Simulation summary

Formula & Space group & Case & Theory & Remark & Result & measured \\
\hline
hydroxylated wurtzite ZnO(0001), OH_br density = 5.6 nm⁻² (br = bridging) & - & reaction O-H* + ZrCl4 → O-ZrCl3* + HCl (first ligand exchange), 1.08 nm² slab cell & rev-vdW-DF2//r2SCAN+rVV10 & not checked against measurements; the polar slab has an unscreened field & reaction energy (from the separated reactants to the separated products) -1.81 eV; reaction energy (from the separated reactants to the separated products, at the best site found) -2.10 eV & - \\
decomposition of surface-bound CH$_{3}$C(C)CC(CH$_{3}$)CHO to surface-bound CH$_{3}$C(C)CC(CH$_{3}$)CO and hydrogen adatom on Ru(10$\bar{1}$1) & - & - & RPBE//rev-vdW-DF2 & not checked against measurements & reaction energy (each species adsorbed separately) -0.51 eV & - \\
α-cristobalite SiO$_{2}$(101) slab terminated by 2.4 Me3SiO and 2.4 OH groups per nm² of surface & - & Si atom (in C3H9Si; bonded to 3 C, and to O of the surface) of the adsorbed product of the step O-H* + SiMe3(NMe2) → O-SiMe3* + HNMe2, adsorbed at a surface density of 0.61 × 10¹⁴ per cm² & HSE06 ΔSCF on r2SCAN+rVV10 geometries & its lab check passed, but had no case like this; one of several forms of this termination; the product may have lower forms & core-level Si 2p3/2 binding energy (from the vacuum level of the adsorbate-free surface, calibrated to one measured line) 105.69 eV; core-level Si 2p3/2 binding-energy shift (relative to the substrate's own line) -2.18 eV & - \\
aluminum cluster containing 3 atoms, supported on copper(100) & - & most stable isomer not lying flat on the surface & r2SCAN+rVV10 & - & shortest Al-Al distance within the cluster 2.60 Å; shortest distance to a surface Cu atom 2.40 Å; net Bader charge on the cluster 1.85 e; net Hirshfeld spin moment on the cluster 0.0 μB; adhesion energy against the free cluster frozen in this shape (positive if bound) 6.12 eV & - \\
Si(100)-(2×1), with one H on each dimer atom & - & C atom (in CHF2; bonded to H and 2 F, and to Si of the surface) of reacted CF2 (turned into CHF2 (with H from the slab, on Si)), coverage 0.85 per nm² & PBEsol ΔSCF on r2SCAN+rVV10 geometries & not checked against measurements; other products may be lower & core-level C 1s binding-energy shift (relative to C bonded to 2 F in gaseous CF2) -5.16 eV & - \\
MeOH adsorbed on chlorinated monoclinic HfO2(-111), with 2.3 terminal Cl and 6.9 bridging Cl per nm² & - & adsorbed as the whole molecule, 0.76 per square nanometre & HSE06-D3//r2SCAN+rVV10 & not checked against measurements & adsorption energy (negative if bound) -0.49 eV & - \\
Ga1 N1 & - & chromium incorporated on the gallium sublattice, most favourable atomic arrangement for each defect charge & HSE06 hybrid DFT & not checked against measurements & lowest principal value of the elastic dipole (positive if it expands the crystal) (charge -1, Fermi level at the valence band top) 4.5 eV; middle principal value of the elastic dipole (positive if it expands the crystal) (charge -1, Fermi level at the valence band top) 5.7 eV; highest principal value of the elastic dipole (positive if it expands the crystal) (charge -1, Fermi level at the valence band top) 5.7 eV & - \\
4H-SiC & P6$_{3}$mc, No. 186 & phosphorus incorporated on the silicon sublattice neighboring the carbon vacancy, most favourable atomic arrangement for each defect charge & HSE06 hybrid DFT & not checked against measurements & lowest principal value of the elastic dipole (positive if it expands the crystal) (charge +1, Fermi level at the valence band top) -11.1 eV; middle principal value of the elastic dipole (positive if it expands the crystal) (charge +1, Fermi level at the valence band top) -11.1 eV; highest principal value of the elastic dipole (positive if it expands the crystal) (charge +1, Fermi level at the valence band top) 11.9 eV & - \\
gas-phase electron-impact dissociative ionization CF$_{3}$CH$_{2}$OH + e⁻ → OCH$_{2}$CF$_{3}$⁺ (rearranged) + H + 2e⁻ & - & parent molecule: 2,2,2-trifluoroethanol & r2SCAN-D4//ωB97X-D3(BJ) & - & thermochemical threshold energy at 0 K 12.22 eV & - \\
clean Si(001)-2×1, strained by −3.0% in its plane & - & neutral Sn atom on Si's site, 2.22 nm² cell & RPBE//r2SCAN+rVV10 & r2SCAN+rVV10 missed its lab check & segregation energy from the ninth atomic layer to the top atomic layer (negative if favourable) -1.28 eV; segregation energy from the ninth atomic layer to the second atomic layer (negative if favourable) -0.40 eV; segregation energy from the ninth atomic layer to the third atomic layer (between the dimer rows) (negative if favourable) -0.34 eV; segregation energy from the ninth atomic layer to the third atomic layer (under a dimer row) (negative if favourable) -0.25 eV; segregation energy from the ninth atomic layer to the fourth atomic layer (between the dimer rows) (negative if favourable) -0.25 eV; segregation energy from the ninth atomic layer to the fourth atomic layer (under a dimer row) (negative if favourable) 0.05 eV & - \\
Si–Cl cleavage reaction of SiH$_{3}$-Cl with HF$_{2}$⁻ in water & - & 3 additional explicit water molecules, 1 M etchant, associative mechanism & ωB97M-V/C-PCM//B3LYP-D4 & this method missed its lab check; the change with temperature is unreliable; rough, as its top isn't a saddle & log10 of the Eyring rate per bond in s⁻¹ (80 °C, 1 mol/L of etchant) 7.5 & - \\
gas-phase reaction Ru(Me-amd)2(CO)2 → Ru(Me-amd)(CO)2 + Me-amd & - & Me-amd: N,N'-dimethylacetamidinato & CCSD(T)//PBE0-D3(BJ) & not checked against measurements; the program warned about an electronic state & bond dissociation enthalpy at 298 K 335.3 kJ/mol & - \\
antiparallel HfSe$_{2}$ homobilayer with the stacking sequence AbC AcB & - & P = 2 GPa along the layer normal, ABC notation starting at the bottom, uppercase for anion sites & DFT-LDA & not checked against measurements & valence band maximum relative to the vacuum above -5.447 eV; conduction band minimum relative to the vacuum above -5.269 eV & - \\
Sr$_{3}$Ti$_{2}$O$_{7}$ in the Ruddlesden-Popper structure with potassium on strontium sites and tantalum on titanium sites (1 K and 1 Ta in 2 formula units) & - & lowest arrangement found, stress-free, space group C2, the ideal Ruddlesden-Popper cell's axes a ≤ b & DFT-LDA & not checked against measurements; its symmetry isn't settled & lattice constant a 3.870 Å; lattice constant b 3.872 Å; lattice constant c 20.294 Å; volume per formula unit 152.07 Å³; mean bond angle at the anions that join octahedra 174.1 degrees; largest deviation of a cell angle from 90° 0.1 degrees & - \\
amorphous Si3N4 with 4.3 NH2 and 4.3 NH per nm² & - & full inhibitor layer of chlorotrimethylsilane (bound by SiMe3Cl + H* → SiC3H9* + HCl), 1.16 nm² cell, 2.6 molecules per nm² & r2SCAN+rVV10 & one patch of a glass that a learned potential made; the full layer is unfavourable at 200 °C and 100 Pa; the slab has a lower form; this layer may not form & diameter of the widest opening once the most weakly held molecule is removed 4.4 Å; fraction of the surface covered by the molecules' van der Waals spheres 0.77; diameter of the widest opening 3.9 Å; mean height of the molecules' top atoms above the surface 3.5 Å & - \\
C & Fd-3m & interstitial Al, charge -1, no free-carrier scattering & HSE06 (partly with r2SCAN force constants) + T-matrix and Boltzmann transport & the same calculation in r2SCAN missed its lab check on dopants that give free carriers; rough, as it's largely extrapolated to long waves; from a small supercell, whose images affect the defect strongly & lattice thermal conductivity at 300 K (1e21 defects/cm³) 203 W/(m K) & - \\
NiAs-type IrSn & P6$_{3}$/mmc, No. 194 & structure optimized with r2SCAN & DFT (PBEsol) & - & product ρλ of resistivity and mean free path (constant mean free path, along a) 9.91 ×10⁻¹⁶ Ω m²; product ρλ of resistivity and mean free path (constant mean free path, along c) 14.4 ×10⁻¹⁶ Ω m²; product ρλ of resistivity and mean free path (constant mean free path, from the conductivity's mean over directions) 11.1 ×10⁻¹⁶ Ω m² & - \\
Mo & Im$\bar{3}$m, No. 229 & step running along the [$\bar{1}$11] direction on the (211) facet, unreconstructed, monatomic step, from vicinal (734), terrace width 15.5 Å & LDA on rescaled PBEsol geometries & the same calculation in r2SCAN+rVV10 missed its lab check & step formation energy per period 190 meV; step formation energy per length 70.5 meV/Å & - \\
otherwise H-covered Si0.5Ge0.5(001)-2×1 & - & reaction Cl* + H* → HCl(g) (recombinative desorption) at the two atoms of one dimer (Si-Cl and Si-H), 2.46 nm² cell & RPBE//r2SCAN+rVV10 & r2SCAN+rVV10 missed its lab check on barriers; no saddle was found; one random arrangement of the alloy & activation barrier 2.42 eV & - \\
La,F-codoped polar orthorhombic ZrO$_{2}$ (Pca2₁) with La on 12.5% of cation sites and F on 6.25% of anion sites & - & stress-free, single Zr$_{28}$La$_{4}$O$_{60}$F$_{4}$ special quasirandom structure, collective polarization reversal through the nonpolar tetragonal intermediate & HSE06 on r2SCAN+rVV10 geometries & - & calculated band gap (at the transition state) 5.61 eV & - \\
gas-phase dissociative ionization e⁻ + ZnH(OSiMe3) → Zn(OSiMe3)⁺ (rearranged) + H + 2 e⁻ & - & - & PBE0-D3(BJ)//ωB97X-D3(BJ) & not checked against measurements & thermochemical threshold energy at 0 K 9.45 eV & - \\
[Cu(C$_{3}$H$_{4}$N$_{2}$)$_{2}$(H$_{2}$O)$_{3}$]²⁺(aq) & - & square pyramidal, doublet, ligand bound by 2 ring N, protonated at ring N ×2; ligand, in any protonation state: imidazole & B3LYP-D4/C-PCM with 12 explicit outer waters & - & mean bond length from Cu to the ligand's ring N 1.987 Å; mean bond length from Cu to water 2.116 Å; number of hydrogen bonds donated to the outer waters 6; number of hydrogen bonds accepted from the outer waters 2 & - \\
bulk SnO$_{2}$ (P42/mnm) in which Nb substitutes for 4.17 mol% of the Sn (dopant density 1.1×10²¹ cm⁻³) & - & periodically doped with neutral impurities, r2SCAN cell parameters from before doping, excluding SOC & r2SCAN meta-GGA & not checked against measurements; dopant states pin the Fermi level, so the carrier count is an estimate & dopant scattering potential for electrons (rms matrix element times cell volume, between states 0.65 Å⁻¹ apart and 1.50 eV from the band edge) 61 eV Å³ & - \\
a-Al$_{2}$O$_{3}$ with a surface OH coverage of 7.2 per nm² & - & reaction Mo(C6H6)2 → Mo(C6H6)* + C6H6 at a full inhibitor layer of aniline (bound by aniline + OH* → C6H6N* + H2O; 4.5 per nm²), lateral cell area: 1.11 nm² & rev-vdW-DF2//r2SCAN+rVV10 & not checked against measurements; a structure isn't fully relaxed; a surface atom is drawn up, over an unknown barrier; from a constrained structure, not a true saddle; one patch of a glass that a learned potential made; the slab has a lower form & transition-state energy (relative to the separated reactants) 9.03 eV; activation barrier (from the adsorbed state) 9.53 eV; shift of the transition-state energy by the inhibitor (inhibited less uninhibited surface, each at its best site) 7.97 eV & - \\
W in place of one Si atom 4.2 Å below the Ru/Si-terminated CsCl-type RuSi(110) surface & - & - & r2SCAN+rVV10 on rescaled rev-vdW-DF2 geometries & the same calculation in rev-vdW-DF2 missed its lab check on pure metals & substitution energy (W taken from solid W, Si returned to solid Si) 2.25 eV & - \\
gaseous SnCl(NH2) & - & name: amidochlorotin & ωB97X-D3(BJ) & - & zero-point energy 0.712 eV; lowest harmonic wavenumber 170 cm-1; highest harmonic wavenumber 3700 cm-1 & - \\
the gas-phase dissociative electron attachment e⁻ + Si(O)Me → SiO⁻ + CH3 & - & - & B2GP-PLYP-D3(BJ)//ωB97X-D3(BJ) & not checked against measurements & thermochemical threshold energy at 0 K 0.86 eV & - \\
Mo(110)/m-HfO$_{2}$(010)/Mo(110) MIM structure with 5.6 added oxygen atoms per nm² & - & mean line of the regular Hf atoms 3 to 5.5 Å from the metal in the monoclinic HfO2(010) in a stack & PBEsol on r2SCAN geometries & one small model of the interface; the frozen core made Hf's shifts 21% too large in test molecules & standard deviation over atoms of the initial-state Hf 4f shift 0.20 eV & - \\
anti-CdI2-type Ti$_{2}$O & - & - & r2SCAN meta-GGA & - & lattice constant a 2.952 Å; lattice constant c 4.811 Å & a = 2.96 Å (anti-CdI2 type, 298 K) \\
InGaZnO$_{4}$ with an amorphous structure & - & O atom (bonded to 2 In and 1 Ga; to 2 In and 2 Ga without the defect; 3.56 Å from the defect) at an O vacancy (charge +2; the missing O was bonded to 1 In, 2 Ga and 1 Zn; nearest metals In at 2.3 Å, Zn at 2.3 Å, Ga at 2.4 Å, Ga at 2.7 Å and Ga at 2.9 Å) & r2SCAN meta-GGA & such values missed their lab check; a learned potential made the glass; includes a lasting rearrangement of the glass & quadrupole coupling C_Q of ¹⁷O 3.96 MHz; field-gradient asymmetry η 0.36 & - \\
Rh1 Si1 & Pnma, No. 62 & substitutional N (N_Si) in the off-centre configuration & LAK + defect scattering theory & not checked against measurements; only the initial slope, as a whole at.% may add far less & residual resistivity in the dilute limit (averaged over directions) 176 μΩ cm per at.% & - \\
ZrO$_{2}$:Y (Pca2₁, 6.25% cation-site substitution, 1.56% of O sites vacant for charge balance) & - & (001) film, -3% biaxial strain, Zr$_{30}$Y$_{2}$O$_{63}$ SQS cell, homogeneous polarization switching via the tetragonal phase & r2SCAN+rVV10 & - & volume per cation site (at the transition state) 32.85 Å³; calculated band gap (at the transition state) 4.00 eV & - \\